An ultrathin sheet of SnGeSeTe (-1.6% uniaxial strain along the shortest lattice vector) was studied in rSCAN (remark: doubtful), where its VBM depth below vacuum equals 4.07 eV.

Within HSE06@PBE, a sheet of O3I is found to have a VBM depth below vacuum of 9.32 eV.

Within revPBE, an ultrathin sheet of CdPb5O6 (cadmium lead oxide) (εyy = +1%, other strain components zero, y in-plane and ⊥ shortest lattice vector) is found to have a VBM depth below vacuum of 4.16 eV.

Within HSE06@PBE, an ultrathin sheet of Bi3Sb3SeS2Te6 (remark: doubtful) is found to have a VBM depth below vacuum of 5.06 eV.

Within PBEsol, an ultrathin sheet of SnGeSb4Te8 (remark: doubtful) is found to have a VBM depth below vacuum of 4.91 eV.

Within HSE06@PBE, a sheet of AgNbCl6 (on the lattice of NaNbCl6) is found to have a VBM depth below vacuum of 7.88 eV.

A sheet of NaInI4 was studied in PBE, where its VBM depth below vacuum equals 6.38 eV.

Within HSE06@PBE, an ultrathin sheet of ordered W0.5Mo0.5S2 is found to have a VBM depth below vacuum of 5.98 eV.

Within SCAN, a sheet of AuCl (+1% biaxial strain in its plane) is found to have a VBM depth below vacuum of 5.69 eV.

Within PBEsol, an ultrathin sheet of BiInS3 (bismuth indium sulfide) (remark: doubtful) is found to have a VBM depth below vacuum of 6.20 eV.

Within HSE06@PBE, a sheet of PbO (+1.5% uniaxial strain in its plane, at right angles to a shortest lattice vector) is found to have a VBM depth below vacuum of 5.39 eV.

Within HSE03, an ultrathin sheet of GST-124 (remark: doubtful) is found to have a VBM depth below vacuum of 4.53 eV.

Within PBE, an ultrathin sheet of AlPN2 (biaxial in-plane strain ε = +1.6%) is found to have a VBM depth below vacuum of 5.82 eV.

Within PBE, a sheet of ZrSe2 (-2.4% uniaxial strain along a shortest lattice vector) is found to have a VBM depth below vacuum of 5.44 eV.

A sheet of WTe2 (-1.5% uniaxial strain along a shortest lattice vector) was studied in HSE06@PBE (remark: doubtful: the step to a band edge, which was taken from another method's bands, may not hold here), where its VBM depth below vacuum equals 4.81 eV.

A sheet of GeSb2SeTe3 (+2% uniaxial strain along a shortest lattice vector, other dimensions held) was studied in PBEsol (remark: doubtful), where its VBM depth below vacuum equals 5.84 eV.